We ran r2SCAN with HSE06 band edges on C on O's site in Nb2O2(SO4)3 in Pna21 (site 4a at 0.21 0.47 0.04) and found that its transition level above valence band (-1/-2) is 4.53 eV and its transition level below conduction band (-1/-2) is 0.22 eV.
We ran r2SCAN+rVV10 with HSE06 band edges on an interstitial H atom in SrPTe$_{3}$ in P2$_{1}$/c and found that its zero phonon line (electron capture at charge 0) is 1.26 eV and its relaxation energy (electron capture at charge 0) is 1.09 eV.
We ran r2SCAN with HSE06 band edges on interstitial Si in Bi12SiO20 in I23 (in the growth that favours it most) and found that its formation energy with Fermi level in mid gap is 2.05 eV.
We ran DFT (r2SCAN) on a SrTi(PO$_{4}$)$_{2}$(20-1) slab in C2/c (half a plane of SrO$_{2}$ termination above 2 O) and found that its outer atoms move out from slab middle (Sr) is -0.68 Å.
When interstitial W in ScWN3 in P21/m is calculated with r2SCAN with HSE06 band edges (remark: further charges may be stable), the transition level above valence band (+3/+2) is 1.52 eV and the transition level below conduction band (+3/+2) is 1.07 eV.
When a Na$_{2}$Se$_{2}$(0001) slab in P6$_{3}$/mmc (half a plane of Na termination above Se) is calculated with r2SCAN+rVV10, the outer atoms move out from slab middle (Na) is -0.63 Å.
We ran r2SCAN with HSE06 band edges on Cr at the Zn position in CuZn$_{2}$InSe$_{4}$ in I-42m (in the growth that favours it most) and found that its formation energy with Fermi level at valence band top (charge +2) is 0.42 eV, its formation energy with Fermi level at valence band top (charge +1) is 0.46 eV, its formation energy with Fermi level at valence band top (charge 0) is 1.04 eV and its formation energy with Fermi level at valence band top (charge -1) is 2.53 eV.
We ran DFT (r2SCAN) on the (100) surface of YScPt2Ga4 in Amm2 (ending in half a plane of YPt over Ga) and found that its surface energy is 1.66 J/m².
We ran DFT (r2SCAN) on the (100) surface plane of cubic double perovskite Rb₂KBiF₆ (terminated by half a layer of Rb, with F beneath, from the bulk band edges) and found that its ionization potential is 5.19 eV.
We ran DFT (r2SCAN) on the (001) surface of LaGe5 in Immm (ending in 2 Ge over LaGe) and found that its surface energy is 0.68 J/m².
When Mg at the In position in double perovskite Sr$_{2}$InNbO$_{6}$ in P2$_{1}$/c is calculated with r2SCAN with HSE06 band edges (remark: further charges may be stable), the emission width at 300 K (electron capture at charge 0) is 0.68 eV.
When an α-CsHF$_{2}$(112) slab in I4/mcm (F termination above Cs$_{2}$H$_{2}$F$_{2}$, from the bulk band edges) is calculated with DFT (r2SCAN), the electron affinity is 0.07 eV.